Calculated properties

Q: What does LDA give for a neutral vacancy on the Mg sublattice in ordered Mg<sub>0.5</sub>Zn<sub>0.5</sub>O (C2/m) (48-atom cell, chemical potentials of the pure elements) (remark: doubtful: it includes the strain energy of another functional's geometry)?
A: The ΔE<sub>f</sub> is 8.22 eV.

Q: What does r2SCAN give for a neutral vacancy on the Ni sublattice (site 1 of 2) in CoNi<sub>4</sub>Si<sub>10</sub> (Immm) (30-atom cell, chemical potentials of the pure elements) (remark: doubtful: it includes the strain energy of another functional's geometry)?
A: The ΔE<sub>f</sub> is 2.97 eV.

Task: estimate the SevenNet-0 (machine-learned potential) result for a neutral vacancy on the S sublattice in antifluorite Li<sub>2</sub>S (Fm-3m) (supercell of 48 atoms, under sulfur-rich conditions).
Answer: ΔE<sub>f</sub> 3.71 eV

Q: What does PET-OMat-S (machine-learned potential) give for a neutral Pd-on-Ni antisite in L12 Ni3Pd (Pm-3m) (32-atom cell, Pd-rich)?
A: The ΔE<sub>f</sub> is 0.15 eV.

Q: What does r2SCAN give for a neutral vacancy on the Cr sublattice in MoCrAlC (P6<sub>3</sub>mc) (32-atom cell, chemical potentials of the pure elements) (remark: doubtful: it includes the strain energy of another functional's geometry)?
A: The ΔE<sub>f</sub> is 1.13 eV.

Q: What does r2SCAN+D3(BJ)-ATM give for a neutral interstitial H atom in ordered ScGa<sub>0.5</sub>Al<sub>0.5</sub>O<sub>3</sub> (Cm) (30-atom cell, chemical potentials of the pure elements) (remark: doubtful: it includes the strain energy of another functional's geometry)?
A: The ΔE<sub>f</sub> is 1.75 eV.

Q: What does PBEsol give for a neutral vacancy on the Ge sublattice in SnGeSiN<sub>4</sub> (P2<sub>1</sub>/m) (28-atom cell, chemical potentials of the pure elements) (remark: doubtful: it includes the strain energy of another functional's geometry)?
A: The ΔE<sub>f</sub> is 9.32 eV.

Task: estimate the PBEsol result for a neutral vacancy on the N sublattice (site 2 of 4) in α-Si<sub>3</sub>N<sub>4</sub> (supercell of 28 atoms, under nitrogen-rich conditions) (remark: doubtful).
Answer: ΔE<sub>f</sub> 5.58 eV

Task: estimate the WC result for a neutral Pb antisite on the Se site (site 2 of 3) in ordered PbSe<sub>0.5</sub>Te<sub>0.5</sub> (P1) (24-atom cell, chemical potentials of the pure elements) (remark: doubtful: it includes the strain energy of another functional's geometry).
Answer: ΔE<sub>f</sub> 2.44 eV

Task: estimate the PBEsol result for a neutral vacancy on the vanadium sublattice in Ta<sub>2</sub>VC<sub>3</sub> (I4/mmm) (30-atom cell, chemical potentials of the pure elements).
Answer: ΔE<sub>f</sub> 3.82 eV

Q: What does SevenNet-l3i5 (machine-learned potential) give for a neutral Ag vacancy in Li3Ag (Fm-3m) (32-atom cell, Li-rich)?
A: The ΔE<sub>f</sub> is 0.36 eV.

Task: estimate the PET-MAD-S 1.6 (machine-learned potential) result for a neutral Al antisite on the Ag site in AgAl<sub>3</sub> (Cmmm) (supercell of 32 atoms, under silver-rich conditions).
Answer: ΔE<sub>f</sub> 0.00 eV

Task: estimate the PET-MAD-S 1.6 (machine-learned potential) result for a neutral Pd antisite on the Al site in Li<sub>2</sub>PdAl (F-43m) (32-atom cell, chemical potentials of the pure elements).
Answer: ΔE<sub>f</sub> 0.50 eV

Task: estimate the PBE result for a neutral vacancy on the Rh sublattice in NiAs-type RhTe (supercell of 32 atoms, under rhodium-rich conditions) (remark: doubtful: it includes the strain energy of another functional's geometry).
Answer: ΔE<sub>f</sub> -0.66 eV

Task: estimate the LDA result for a neutral S vacancy in Rb2S (Pnma) (24-atom cell, S-rich) (remark: doubtful: it includes the strain energy of another functional's geometry).
Answer: ΔE<sub>f</sub> 3.96 eV

Q: What does PW91 give for a neutral Li interstitial in In5AlN6 (P3m1) (36-atom cell, from the pure elements) (remark: doubtful: it includes the strain energy of another functional's geometry)?
A: The ΔE<sub>f</sub> is 0.39 eV.